formula  space group  system  method  result  experiment
InP: the InP(110) surface with 2 O and 4 H added, and 1 P removed, structure 43e5e0  -  -  Ours   (PBEsol)  total energy change from the initial state -2.25 eV  -
NaLiSr2H6  P21/c  -  r2SCAN  E_form -0.51 eV per atom  -
HfBrCl  P-3m1  -  HSE06+D3  calculated minimum direct band gap 2.11 eV; calculated density 7.57 g/cm³; formation energy with respect to competing phases 25 meV atom⁻¹  -
NbGa2  I41/amd  -  r2SCAN  E_form -0.34 eV per atom  -
strontium aluminum niobate  P-3m1  -  r2SCAN  net magnetic moment μ 0.00 μB/atom  -
Cu2O, doped with 10^15 cm⁻³ N, grown at 670 °C with anion share 0.4  -  -  Ours   (r2SCAN)  log₁₀(compensating charge density/cm⁻³) 14.43  -
SrAlSiN3  Cc  -  r2SCAN+rVV10  net magnetic moment μ 0.00 μB/atom  -
lanthanum oxytelluride  I4/mmm  -  r2SCAN+rVV10  calculated density 6.57 g/cm³; formation energy with respect to competing phases -220 meV atom⁻¹; cohesion energy 6.67 eV per atom  -
CsHf2N3(0001) surface  P-3m1  -  r2SCAN+rVV10  ionization potential 1.20 eV  -
Ba2RuH6  Fm-3m  -  r2SCAN  V/N 14.4 A^3/atom  -
CsNaPd4As4  P4/mmm  (001) surface, another cut  r2SCAN  surface energy σ 0.49 J/m2  -
copper(I) hydride  P63mc  -  HSE06  calculated minimum direct band gap 2.41 eV  -
SrBNCl2  P3m1  -  DD-RSH-CAM with spin-orbit coupling  calculated DD-RSH-CAM minimum direct gap minus fundamental gap 0.96 eV  -
La3Tl  Pm-3m  (111) surface  PBE  work function Φ 3.04 eV  -
ZIF(Zn) functionalized with CH3 at ligand site 2 and having H at sites 4 and 5  -  -  Ours   (PBE-D3)  stiffness under uniform strain 8.52 GPa; low-frequency dielectric constant 2.08; largest cavity diameter 11.4 Å  -
BaAl2O(BO3)2  R32  -  r2SCAN+rVV10  calculated density 3.05 g/cm³; formation energy with respect to competing phases 42 meV atom⁻¹; cohesion energy 6.60 eV per atom  -
layered hexagonal MgMoN2(10-10) surface  -  -  r2SCAN  surface energy σ 2.64 J/m2  -
LuScN2  R-3m  -  r2SCAN  calculated minimum direct band gap 1.01 eV  -
zincblende aluminum antimonide  -  -  HSE06  calculated minimum direct band gap 2.32 eV  smallest direct gap 2.3 eV (zincblende, 295 K, critical point E0, electroreflectance)
CsAs4O6I  P6/mmm  -  r2SCAN+rVV10  net magnetic moment μ 0.00 μB/atom  -
K2Na5O2Cl3  I4/mmm  -  r2SCAN  net magnetic moment μ 0.00 μB/atom  -
ScHfCo2  Fm-3m  -  r2SCAN  calculated density 9.08 g/cm³; formation energy with respect to competing phases 7 meV atom⁻¹; cohesion energy 5.34 eV per atom; Fermi-level density of states 0.36 per eV per atom  -
LaGa2  I41/amd  -  r2SCAN  calculated density 6.48 g/cm³; cohesion energy 4.00 eV per atom; Fermi-level density of states 0.574 per eV per atom  -
antiperovskite rubidium auride oxide  Pm-3m  -  r2SCAN+rVV10  calculated electronic band gap 0.19 eV  -
TmRhSi3  Cmmm  -  r2SCAN  E_form -0.76 eV per atom  -
WSe2, doped with 10^20.7 cm⁻³ Nb, grown at 1100 °C with anion share 0.5 and 10^−4 bar of hydrogen, annealed at 675 °C  -  -  HSE06 with PBEsol spin-orbit shift  acceptor ionisation energy 0.139 eV  -
Gd2O2ClF  Amm2  -  r2SCAN  E_form -3.73 eV per atom  -
ThN2H2(11-1) surface  P21/c  -  r2SCAN+rVV10  surface energy σ 0.75 J/m2  -
NaNi2Si2(001) surface  I4/mmm  no spin  r2SCAN  surface energy σ 0.91 J/m2  -
InSe–20% GaSe solid solution with 10^20.2 cm⁻³ Cd doping, grown at 650 °C (anion share 1)  -  -  Ours   (r2SCAN)  log₁₀ of the hole density in cm⁻³ 19.19; log₁₀(compensating charge density/cm⁻³) 19.75; log10 of the solid solubility limit in atoms/cm³ 17.49; supersaturation Δμ 0.693 eV  -
BeSbF5  P4/n  -  HSE06  calculated electronic band gap 6.28 eV  -
BaZn2S3  Cmcm  -  r2SCAN  calculated density 4.24 g/cm³; formation energy with respect to competing phases 113 meV atom⁻¹; cohesion energy 3.66 eV per atom  -